Computed values

1. Cu8In6O16RhSn [R-3m], temperature: 300: PET-OMAD, anharmonic (SCPH), on a structure that the potential relaxed and DFT didn't lowest static frequency in the superlattice at 300 K by SCPH in a learned potential 21 cm⁻¹, static frequency of the softest mode that doubles the cell at 300 K by SCPH in a learned potential 21 cm⁻¹, anharmonicity σ, with zero-point motion, at 300 K by SCPH in a learned potential 0.26, vibrational free energy at 300 K by SCPH in a learned potential 17.7 meV per atom, temperature from which it is stable by SCPH in a learned potential 0.0 K, anharmonicity σ, without zero-point motion, at 300 K by SCPH in a learned potential 0.24
2. ScFeC2 [P63/mmc], temperature: 300: PET-OMat, anharmonic (SCPH), on a structure that the potential relaxed and DFT didn't lowest static frequency in the superlattice at 300 K by SCPH in a learned potential -151 cm⁻¹, static frequency of the softest mode that doubles the cell at 300 K by SCPH in a learned potential 89 cm⁻¹, anharmonicity σ, with zero-point motion, at 300 K by SCPH in a learned potential 0.28, temperature from which it is stable by SCPH in a learned potential 1300 K, anharmonicity σ, without zero-point motion, at 300 K by SCPH in a learned potential 0.27
3. O9TaTc2 [P-3m1], temperature: 300: PET-MAD, anharmonic (SCPH), on a structure that the potential relaxed and DFT didn't lowest static frequency in the superlattice at 300 K by SCPH in a learned potential -48 cm⁻¹, static frequency of the softest mode that doubles the cell at 300 K by SCPH in a learned potential -45 cm⁻¹, static frequency of the lowest optical mode at Γ, if it's polar, at 300 K by SCPH in a learned potential 118 cm⁻¹, anharmonicity σ, with zero-point motion, at 300 K by SCPH in a learned potential 0.49, anharmonicity σ, without zero-point motion, at 300 K by SCPH in a learned potential 0.53